Calculated properties

* 4H-SrMnO3 (P63/mmc): r2SCAN formation energy from the elements -2.63 eV/atom